First-principles data

LC-ωPBE-D3(BJ)/SMD//B3LYP-D4 predicts that the aqueous cleavage of the Ge-H bond of GeF3-H by HF2⁻ (3 further explicit waters, etchant at 1 mol/L, associative path) (remark: this method missed its lab check) has a Gibbs energy change ΔG for forming the prereaction complex from the separated reactants at 25 °C of 36.5 kJ/mol, a relative free energy ΔG of the adduct IM1 at 25 °C (separated reactants taken as zero) of -14.0 kJ/mol, a G(TS2) − G(separated reactants) for the Ge–F bond-forming and H-transfer step at 25 °C of 0.0 kJ/mol, a relative free energy at 25 °C of the adduct formed as the second intermediate, with the sum of the isolated reactants set to zero of -9.5 kJ/mol, a Gibbs energy of the third transition state relative to the separated reactants (Ge-H breaks and H transfer, 25 °C) of 46.5 kJ/mol and a G$_{rel}$ of the product complex (25 °C, reference: infinitely separated reactants) of -66.2 kJ/mol.
ωB97M-V/SMD//B3LYP-D4 gives the aqueous reaction Si(NHSiH$_{3}$)$_{2}$F-NHSiH$_{3}$ + HF + H$_{3}$PO$_{4}$ (Si–N cleavage, silicon nitride cluster model) (3 additional explicit water molecules, 1 M preassociated etchant, associative pathway) (remark: this method missed its lab check) a Gibbs energy change ΔG for forming the prereaction complex from the separated reactants at 25 °C of 22.2 kJ/mol, a free energy of TS1 (Si–F formation with H transfer) relative to the isolated reactants at 25 °C of 41.6 kJ/mol, a relative free energy ΔG of the adduct IM1 at 25 °C (separated reactants taken as zero) of -11.4 kJ/mol, a Gibbs free energy of TS2 (2 H transfers) relative to the separated reactants at 25 °C of 10.1 kJ/mol, a relative free energy at 25 °C of the adduct formed as the second intermediate, with the sum of the isolated reactants set to zero of -1.8 kJ/mol and a Gibbs free energy of TS3 (Si-O bond formation) relative to the separated reactants at 25 °C of 9.9 kJ/mol.
PBE0-D3(BJ)/SMD//B3LYP-D4 predicts that the aqueous cleavage of the Si-Si bond of Si(SiH3)(CH3)(OH)-SiH3 (a cluster model of silicon with carbon) by HF2⁻ (3 added explicit waters, c(etchant) = 1 mol/L, along the associative path) (remark: this method missed its lab check) has a Gibbs energy change ΔG for forming the prereaction complex from the separated reactants at 25 °C of 17.6 kJ/mol, a first transition-state free energy referenced to the reactants at infinite separation (silicon–fluorine bond formation, 25 °C) of 64.9 kJ/mol, a relative free energy ΔG of the adduct IM1 at 25 °C (separated reactants taken as zero) of 55.4 kJ/mol, a ΔG(TS2, Si–Si cleavage) vs. separated reactants at 25 °C of 70.9 kJ/mol, a G$_{rel}$ of intermediate 2 after bond scission and attachment of a new group to the center (25 °C, reference: separated reactants) of 51.7 kJ/mol and a Gibbs free energy of TS3 (3 H transfers) relative to the separated reactants at 25 °C of 53.5 kJ/mol.
PBE0-D3(BJ)/SMD//B3LYP-D4 predicts that wet-chemical oxidation of the Ge–Ge bond in the germanium model Ge(GeH$_{3}$)$_{2}$(OH)-GeH$_{3}$ with aqueous H$_{2}$O$_{2}$ as the oxidant (etchant conc. 1 M, single-step oxidation, 3 added explicit H₂O) (remark: this method missed its lab check) has a Gibbs energy change ΔG for forming the prereaction complex from the separated reactants at 25 °C of 18.4 kJ/mol, a Gibbs energy of the transition state relative to the separated reactants (2 Ge-O bonds form, Ge-Ge breaks, O-O breaks and 2 H transfers, 25 °C) of 134.1 kJ/mol and a G$_{rel}$ of the product complex (25 °C, reference: infinitely separated reactants) of -337.2 kJ/mol.